[GGA-PBEsol] Ga4NSb3 (P-4m2, tetragonal): density of states within about 0.2 eV of the Fermi energy = 0.222 states/eV per atom
[WC] L12 AuNi3: density of states within about 0.2 eV of the Fermi energy = 1.701 states/eV per atom, ⟨vF⟩ = 2.164 10⁵ m/s, spin polarisation of the electronic states near the Fermi level = -78.19 %, max. atomic spin moment ms = 0.529 Bohr magnetons
[r²SCAN] TaTiN (P4/nmm), -1% biaxial strain in the (100) plane: density of states within about 0.2 eV of the Fermi energy = 0.806 states/eV per atom, energy difference ΔE with respect to the unstrained lattice = 2.790 meV atom⁻¹, average in-plane stress (tensile positive) = -3.461 GPa
[LDA] Ga2PSb (P3m1, trigonal), under an applied pressure of 3 GPa: density of states within about 0.2 eV of the Fermi energy = 0.060 states/eV per atom
[TPSS] B2 RuSc, under an applied pressure of 8 GPa: density of states within about 0.2 eV of the Fermi energy = 0.810 states/eV per atom, ⟨vF⟩ = 5.668 10⁵ m/s
[GGA-PBEsol] Sr2PNbO6 (P4/mmm, tetragonal): density of states within about 0.2 eV of the Fermi energy = 0.120 states/eV per atom
[LDA] SnZn4SeTe4 (P4mm, tetragonal) (remark: doubtful): density of states within about 0.2 eV of the Fermi energy = 0.416 states/eV per atom
[GGA-PBEsol] MnBC (P-6m2, hexagonal): density of states within about 0.2 eV of the Fermi energy = 0.309 states/eV per atom, ⟨vF⟩ = 4.739 10⁵ m/s, spin polarisation of the electronic states near the Fermi level = -41.43 %, max. atomic spin moment ms = 3.287 Bohr magnetons
[GGA-PBE] zirconium indium sulfide Zr2InS3 (P-3m1, trigonal), at the lattice parameters of Zr2InSe3: density of states within about 0.2 eV of the Fermi energy = 0.553 states/eV per atom
[GGA-PBE] VWS2Se2, sheet, on the lattice of NbWS2Se2: density of states within about 0.2 eV of the Fermi energy = 0.526 states/eV per atom
[r²SCAN+SOC] Li2BC2 (I4/mmm, tetragonal): density of states within about 0.2 eV of the Fermi energy = 0.263 states/eV per atom
[LDA] VWSeTe3 (P3m1, trigonal) (remark: doubtful): density of states within about 0.2 eV of the Fermi energy = 0.435 states/eV per atom, spin polarisation of the electronic states near the Fermi level = -4.76 %
[GGA-PBEsol] θ-Ga2Cu: density of states within about 0.2 eV of the Fermi energy = 0.256 states/eV per atom, ⟨vF⟩ = 10.94 10⁵ m/s
[GGA-PBEsol] Pt3Cd3Sn2 (Pmm2), +3% biaxial strain in the (001) plane (remark: doubtful): density of states within about 0.2 eV of the Fermi energy = 0.371 states/eV per atom
[r²SCAN+D3(BJ)] Pb5C4Ge (P3m1): density of states within about 0.2 eV of the Fermi energy = 0.222 states/eV per atom
[revPBE] Ga-Ni-Al compound GaNi2Al (Fm-3m, cubic): density of states within about 0.2 eV of the Fermi energy = 0.443 states/eV per atom, ⟨vF⟩ = 6.974 10⁵ m/s